First-principles data

Compound & Symmetry & Method & Result \\
\hline
Pa(SO4)2F & P-3m1 & HSE06 & theoretical Eg (direct) 3.62 eV; theoretical band-gap energy (incl. SOC) 3.47 eV; theoretical min. direct gap (incl. SOC) 3.47 eV \\
C18H28Cl4N4O10S2Zn & P-1 & r2SCAN+rVV10 & band gap pressure coefficient -83.9 meV/GPa; theoretical band-gap deformation potential dE_g/d ln V 1.08 eV; theoretical dE_g^dir/d ln V 1.12 eV; bulk modulus B 12.9 GPa \\